* gas-phase reaction W(CO)5(NCMe) → W(CO)4(NCMe) + CO, NCMe: acetonitrile: a collision-limit estimate on CCSD(T)//PBE0-D3(BJ) (remark: not checked against measurements) maximum possible log10 k∞ at 200 °C, k∞ in s⁻¹ 0.6, maximum possible log10 k∞ at 300 °C, k∞ in s⁻¹ 3.9, maximum possible log10 k∞ at 400 °C, k∞ in s⁻¹ 6.2
* α-cristobalite SiO2(101) with 4.9 Si-H per nm², etch step (*O)3SiH + HF(g) + HF(g) → (*O)3SiF + HF(g) + H2(g) (HF replacing H, with a second HF as the proton's relay), computational cell spanning 1.63 nm² in the surface plane: transition-state theory on HSE06-D3(BJ)//r2SCAN+rVV10 (remark: r2SCAN+rVV10 missed its lab check on barriers) log base 10 of the per-second reaction rate constant of the adsorbed species at 25 °C -12.9, log base 10 of the per-second reaction rate constant of the adsorbed species at 250 °C -2.5, log base 10 of the per-second reaction rate constant of the adsorbed species at 600 °C 3.0
* otherwise bare Si(001)-2×1 with one Ge atom in the nearest like top site that isn't bonded to the site, reaction H* + H* → H2(g) (recombinative desorption) at neighbouring atoms of two dimers in one row (Si-H and Si-H), cell cross-section 2.36 nm² parallel to the surface: transition-state theory on RPBE//r2SCAN+rVV10 (remark: r2SCAN+rVV10 missed its lab check on barriers; a bare dimer is flat rather than buckled in some state) common logarithm of the reaction rate constant over the barrier (s⁻¹) at T = 400 °C -1.0, common logarithm of the reaction rate constant over the barrier (s⁻¹) at T = 600 °C 2.4, common logarithm of the reaction rate constant over the barrier (s⁻¹) at T = 800 °C 4.6, common logarithm of the reaction rate constant over the barrier (s⁻¹) at T = 1000 °C 6.1
* ligand-exchange equilibrium [Sb(OH)₄]⁻ + C₃H₄O₄ ⇌ [Sb(C₃H₂O₄)(OH)₂(H₂O)]⁻ + H₂O in water, ligand, in any protonation state: malonate: r2SCAN-D4/SMD//B3LYP-D4 with no outer waters (remark: not checked against measurements, and ωB97M-V/SMD's mean absolute error on binding constants is 8.1 log units) log10 equilibrium constant (25 °C) 10.7
* pristine W(110), inhibitor layer of butylphosphonic acid (bound by BuPO3H2 → PC4H10O3* + ½ H2), cell footprint 1.48 nm²: RPBE//r2SCAN+rVV10 (remark: r2SCAN+rVV10 missed its lab check on layers' densities and losses; its electronic state is in doubt) saturation density of molecules, until sites are exhausted or further molecules bind over 2.0 eV more weakly than the first 4.7 molecules per nm²
* rutile TiO2 with 1 Ca for Ti and 1 O vacancy in 8 formula units, lowest arrangement found, stress-free, space group Cm, the ideal rutile cell's axes a ≤ b: LDA (remark: not checked against measurements) a-axis lattice constant 4.669 Å, cell length b 4.669 Å, cell length c 3.006 Å, unit-cell volume per formula unit (V/Z) 32.66 Å^3, maximum deviation of the cell angles from 90° 4.7 °
* amorphous MgSiO3, reaction Si-O + H2O → Si-OH + H-O of one molecule with one Si-O bond, at one 1.61 Å bond picked as typical, with the attacked Si bonded to 4 O, and the leaving O to 1 Si and 3 Mg at angles of 82°, 99° and 113° to the bond: PBE0-D3(BJ) on r2SCAN+rVV10 geometries (remark: barely checked against measurements; a learned potential made the glass; other bonds change too; probably about 0.2 eV too low, to judge by coupled cluster on molecules; the search is unsure in glasses with a metal; includes the molecule's move from another atom, where it may react more easily; the attacked bond doesn't fully break) activation energy relative to the molecule's lowest-energy state next to the bond 1.42 eV
* amorphous In₂O₃ (a-In₂O₃), O atom (bonded to 4 In at 2.06 to 2.18 Å), undefected host, quenched structure no. 2: HSE06 on r2SCAN geometries (remark: such values missed their lab check; a learned potential made the glass) ¹⁷O C_Q 1.51 MHz
* amorphous In-Ga-Zn oxide (In:Ga:Zn = 2:3:1), In atom (neighbours O at 2.10, 2.11, 2.16, 2.18 and 2.22 Å; nearest metal Ga at 3.14 Å; 2.83 Å from the defect) at interstitial H (charge 0; as H on metal; nearest metals Zn at 1.9 Å, Zn at 1.9 Å, In at 2.8 Å, In at 3.0 Å and Ga at 3.2 Å): LAK on r2SCAN geometries (remark: a learned potential made the glass; the isotropic part lacks core polarization; this form is never the stable one in HSE06) isotropic part of the ¹¹⁵In hyperfine tensor -30.0 MHz, ¹¹⁵In hyperfine interaction along the principal axis of weakest coupling -28.9 MHz, middle eigenvalue of the In-115 hyperfine matrix (ordered by magnitude) -30.5 MHz, ¹¹⁵In A-tensor principal value (largest by absolute value) -30.6 MHz
* the aqueous cleavage of the Ge-Sn bond of GeH2(OH)-SnH3 (a cluster model of GeSn) by OH⁻, 3 further explicit waters, etchant at 1 mol/L, direct path with no adduct: LC-ωPBE-D3(BJ)/SMD//B3LYP-D4 (remark: this method missed its lab check; the change with temperature is unreliable) base-10 logarithm of the per-bond Eyring rate in s⁻¹ at 80 °C and an etchant concentration of 1 mol L⁻¹ -1.4
* reaction IrH(PF3)4(g) + 9/4 O2(g) → Ir(s) + 4 POF3(g) + 1/2 H2O(g): ωB97M-V with measured sublimation enthalpies (remark: this method missed its lab check) enthalpy of reaction at 298 K -10.41 eV
* CO₂* → CO* + O* on Ru(0001) with 5.9 × 10¹⁴ O atoms/cm² present beforehand, 1.02 nm² of surface per periodic cell: r2SCAN+rVV10//rev-vdW-DF2 (remark: the same calculation in rev-vdW-DF2 missed its lab check on clean surfaces' barriers; the barrier may be too high, as the path starts above the reactants' lowest state; it binds differently on the clean surface) TS energy shift, covered minus clean surface, gas-referenced 0.74 eV
* 4H-SiC, fluorine–chlorine defect pair (Fᵢ–Cl_C), 4H polytype, charge 0, on the C site with 4 Si at 1.88 to 1.90 Å, atom: Si with 3 C at 1.85 Å and 3 Si at 2.48 to 2.54 Å, 2.7 Å from the defect: HSE06 ΔSCF on r2SCAN geometries (remark: such values missed their lab check; the frozen core may make Si's shifts 10 to 20% too large) Si 2p XPS chemical shift vs. the equivalent site in the defect-free crystal -1.32 eV, Si 2p core-level shift with respect to the site-averaged pristine bulk value -1.34 eV
* EtI adsorbed on β-Si3N4(0001) with 6.0 NH2 and 6.0 NH per nm², coverage 0.67 per nm², intact: ωB97M-V//r2SCAN+rVV10 (remark: not checked against measurements) binding energy to the surface (negative if bound) -0.50 eV
* polar o-Hf₀.₅Zr₀.₅O₂ with 3.12% of the cations replaced by Mg and 1.56% of the O sites left vacant as compensation, (001) film, -2% biaxial strain, one Zr₁₆Hf₁₅MgO₆₃ SQS: r2SCAN+rVV10 Q_Bader(Mg), mean 1.76 e, Q_Bader(Hf), mean 2.72 e, Q_Bader(Zr), mean 2.68 e, Q_Bader(O), mean -1.36 e
* hydroxylated wurtzite ZnO(0001), with 5.6 bridging OH per nm², band of the bend of OH bonded to three Zn (the higher in wavenumber of 2 such; one mode per cell) at the reacting site after the step O-H* + SiMe3(NMe2) → O-SiMe3* + HNMe2, 1.1 nm² cell: r2SCAN+rVV10 (remark: not checked against measurements; the slab has an unscreened polarization field; the product may have lower forms) integrated IR absorption intensity per cell, polarised along the surface normal 0.5 km/mol